{"compound": "one Y atom on free-standing pristine monolayer 1T-SnS2", "method": "r2SCAN+rVV10", "remark": "this method missed its lab check; may not be converged", "E_bind at the most favourable binding site, free-atom reference, positive when bound [eV]": 7.77, "lowest-energy-site energy with respect to bulk yttrium [eV]": -3.43}
{"compound": "a single Cu adatom on one layer of pseudomorphic Pt on W(110)", "method": "PBEsol", "remark": "not checked against measurements; the added element's arrangement is assumed", "hopping barrier along the easiest diffusion direction [eV]": 0.321}
{"compound": "product complex in the Ti(SiCl3)F3 + HF silylation channel of the gas-phase TiF4 + SiHCl3 reaction", "system": "calculated as a singlet", "method": "ωB97X-D3(BJ)", "entropy with respect to the infinitely separated reactants (298 K, 1 bar) [J/(mol K)]": -136.0, "Hirshfeld fragment charge (first reactant) [e]": -0.15}
{"compound": "porous low-k organosilicate glass (SiCOH) with two methyl groups per three Si atoms (simulated as Si27C18O45H54)", "system": "reaction Si-O + H2O → Si-OH + H-O of one molecule with one Si-O bond, minimum from a search over such bonds", "method": "rev-vdW-DF2 on r2SCAN+rVV10 geometries", "remark": "barely checked against measurements; the glass is a bond-switching model; probably about 0.2 eV too low, to judge by coupled cluster on molecules", "ΔE‡ (relative to the separated gas molecule and glass) [eV]": 0.94}
{"compound": "reaction ScCp3(g) + 6 [AlH(CH3)2]2(g) → Al3Sc(s) + 3 AlCp(g) + 6 Al(CH3)3(g) + 3 H2(g) + 6 CH4(g)", "method": "ωB97M(2) with measured sublimation enthalpies and rev-vdW-DF2's formation energy of the solid", "remark": "the same calculation in ωB97M-V missed its lab check", "change in enthalpy on reaction, ΔH, at 298 K [eV]": 3.76}
{"compound": "a Si vacancy near the interface of SiO2 on Si0.75Ge0.25(001) strained to Si", "system": "4.8 Å into the Si0.75Ge0.25 from interface 2, at a site bonded to 1 Ge + 3 Si, Fermi level at the VBM of Si0.75Ge0.25, against Si", "method": "HISS", "remark": "one site in one model; a nearby site is lower; a lower state of another sort isn't counted; not checked against measurements", "formation energy (q = +1) [eV]": 3.86, "formation energy (q = 0) [eV]": 3.97, "formation energy (q = -1) [eV]": 4.65}
{"compound": "pair of neutral As and Sb atoms in vacuum", "system": "lowest-energy state found, zero impact parameter, as a function of c.m. collision energy", "method": "scalar-relativistic PBE0", "remark": "not checked against measurements", "r_min at 1000 eV [Å]": 0.660, "r_min at 3000 eV [Å]": 0.4681}
{"compound": "clean copper (111) surface", "system": "inhibitor layer of iodoethane (bound by EtI → C2H5* + I*), lateral cell area: 1.48 nm²", "method": "optB88-vdW//r2SCAN+rVV10", "remark": "r2SCAN+rVV10 missed its lab check on layers' densities and losses", "saturation uptake per unit area, until sites run out or further molecules gain over 0.5 eV less than the first [molecules per nm²]": 2.7}